First-principles data

Calculations on a complex of substitutional gallium on the aluminum site and substitutional hafnium on the aluminum site (GaAl–HfAl) in α-alumina (charge 0, spin 1/2, about C3 symmetry, nucleus: Al with 6 O at 1.84 to 1.99 Å, 3.37 Å from the atom with the most spin, mean of 3 alike) with HSE06 (remark: this charge is never the stable one; the isotropic part lacks core polarization) yield an a<sub>iso</sub>(²⁷Al) of 4.11 MHz and a ²⁷Al dipolar hyperfine coupling b (A<sub>∥</sub> = a<sub>iso</sub> + 2b) of 0.45 MHz. Calculations on a Zn atom (with a share of the trapped electrons; neighbours O at 1.93, 2.00 and 2.12 Å; nearest metal Ga at 2.56 Å; 1.77 Å from the defect) at an O vacancy (charge 0; the missing O was bonded to 1 Ga and 2 Zn; nearest metals Ga at 1.5 Å, Zn at 1.8 Å, Zn at 2.1 Å, Ga at 2.8 Å and Ga at 3.3 Å) in a-Ga-Zn-O (cation ratio Ga:Zn = 1:1) with r2SCAN ΔSCF (remark: not checked against measurements; a learned potential made the glass) yield a zinc 2p core-level binding energy minus its mean value in the film without defects of -0.10 eV. Calculations on molybdenum in an interstitial position (Mo<sub>i</sub>) in silicon carbodiimide nitride (space group Aea2, #41) with HSE06 (remark: a lower state may be missing; this method missed its lab check on levels) yield a zero-phonon line for electron capture in charge state +1 of 3.58 eV, an E<sub>rel</sub> (e⁻ capture at q = +1) of 1.03 eV, a mean phonon energy E<sub>ph</sub> for capture of an electron by the +1 charge state of 75 meV, a Huang–Rhys factor (lower bound) for electron capture in the +1 charge state of 13.7, a classical energy barrier to non-radiative electron capture by the defect in charge state +1 of 1.57 eV and a PL peak position for radiative electron capture by the +1 charge state of 2.54 eV. Calculations on a Cl atom (bonded to 2 Hf of the surface) of reacted SiH3Cl (split into SiH3 (on O) and Cl (on Hf)) on clean monoclinic HfO<sub>2</sub>(-111) surface (θ = 0.76 nm⁻²) with HSE06 ΔSCF on r2SCAN+rVV10 geometries (remark: its lab check passed, but had no case like this; other products may be lower) yield a Cl 2p3/2 core-level binding energy (CLBE, from the surface's pre-adsorption vacuum level, aligned to one measured peak) of 203.41 eV.